YbZrF6 (Fm-3m) by PBE0 -> magnetic moment 0.00 μB per atom
RbPb3O6 (Cm), no spin by r²SCAN -> density 6.37 g/cm³, cohesive energy 3.70 eV/atom, states at Fermi level 0.12 per eV per atom
Sc2CuP2 (P6_3/mmc) by PBE -> volume 16.8 Å³ per atom
zirconium monochloride (R-3m) by r2SCAN+rVV10 -> density 4.66 g/cm³, energy above competing phases -57 meV/atom, cohesive energy 5.23 eV/atom, states at Fermi level 0.23 per eV per atom
CsRbAu2Cl6 (I-4m2) by r2SCAN+D3 -> formation energy -1.28 eV per atom
B20 RhSn by PBE -> bulk modulus 141 GPa
ScCuGe (R3m) by r²SCAN -> volume 16.5 Å³ per atom
Li8NdC (I4/mmm) by r2SCAN+rVV10 (remark: 4f moments left out) -> magnetic moment 0.00 μB per atom
Cs2CuIrBr6 (Fm-3m) by HSE06 -> calculated band gap 1.39 eV
ZrCrH8 (I-4) by r²SCAN -> volume 7.4 Å³ per atom
TlCdI2Cl (Cmcm), no spin by r²SCAN -> volume 34.1 Å³ per atom
Ti3SbH3 (Pm-3n) by r²SCAN (remark: metallic, and in good metals electrons carry most of the heat) -> Debye mean of the sound speeds 4.19 km/s, highest sound speed in any direction 6.86 km/s, lowest sound speed in any direction 3.51 km/s, acoustic impedance of a polycrystal 37.6 MRayl, least lattice thermal conductivity at 300 K by Cahill's model 1.30 W/(m K)